[r2SCAN] Sc2Ga4O9 [P-3c1]: D_calc = 5.51 g/cm^3, signed distance to the hull of all other phases (positive above) = 51 meV/atom, cohesive energy per atom = 5.63 eV/atom
[r2SCAN] AlB11C3N10 [Aem2]: D_calc = 1.93 g/cm^3, signed distance to the hull of all other phases (positive above) = 113 meV/atom, cohesive energy per atom = 6.72 eV/atom
[r2SCAN] CaB [Cmcm]: D_calc = 2.09 g/cm^3, cohesive energy per atom = 4.35 eV/atom, density of states at the Fermi level = 0.406 per eV per atom
[r2SCAN] HfW2O6 [Pnma]: D_calc = 9.90 g/cm^3, signed distance to the hull of all other phases (positive above) = 118 meV/atom, cohesive energy per atom = 6.92 eV/atom
[r²SCAN+rVV10] GdIn15Te8Se16 [Cm]: D_calc = 5.06 g/cm^3, signed distance to the hull of all other phases (positive above) = 49 meV/atom, cohesive energy per atom = 3.32 eV/atom
[PBEsol] Ta6Nb3Tl3N4 [P63/mcm]: D_calc = 13.73 g/cm^3, signed distance to the hull of all other phases (positive above) = 104 meV/atom, density of states at the Fermi level = 0.32 per eV per atom
[r2SCAN] BaBeSi [P4/nmm]: D_calc = 3.53 g/cm^3, cohesive energy per atom = 3.71 eV/atom, density of states at the Fermi level = 0.266 per eV per atom
[r2SCAN] Pd13Be11Ga2 [Immm]: D_calc = 8.81 g/cm^3, signed distance to the hull of all other phases (positive above) = 30 meV/atom, cohesive energy per atom = 4.43 eV/atom, density of states at the Fermi level = 0.27 per eV per atom
[r2SCAN] As3S4Cl [Pmn21]: D_calc = 2.84 g/cm^3, signed distance to the hull of all other phases (positive above) = 8 meV/atom, cohesive energy per atom = 2.99 eV/atom
[r²SCAN+rVV10] LiCd8Be6AlTe16 [P-4]: D_calc = 5.47 g/cm^3, signed distance to the hull of all other phases (positive above) = 27 meV/atom, cohesive energy per atom = 2.99 eV/atom
[r2SCAN] Sr3TiO5 [P4/ncc]: D_calc = 4.49 g/cm^3, signed distance to the hull of all other phases (positive above) = 41 meV/atom, cohesive energy per atom = 5.92 eV/atom
[r2SCAN] Hf3In2N2 [R-3m]: D_calc = 11.49 g/cm^3, cohesive energy per atom = 5.90 eV/atom, density of states at the Fermi level = 0.515 per eV per atom
[r2SCAN] Nb3Ge [P4/mmm]: D_calc = 8.43 g/cm^3, signed distance to the hull of all other phases (positive above) = 134 meV/atom, cohesive energy per atom = 6.04 eV/atom, density of states at the Fermi level = 0.81 per eV per atom; vs experiment: Nb3Ge (β-W type, Pm-3n): density 8.47 g/cm³ (X-ray density)
[r2SCAN] Pr2Pd2O7 [Fd-3m]: D_calc = 7.07 g/cm^3, signed distance to the hull of all other phases (positive above) = -31 meV/atom
[r2SCAN] La4PaNb10Al20 [I4/m]: D_calc = 5.57 g/cm^3, signed distance to the hull of all other phases (positive above) = 59 meV/atom, cohesive energy per atom = 4.91 eV/atom, density of states at the Fermi level = 0.61 per eV per atom
[r2SCAN] KMnS2 [P-1]: D_calc = 2.99 g/cm^3, cohesive energy per atom = 3.64 eV/atom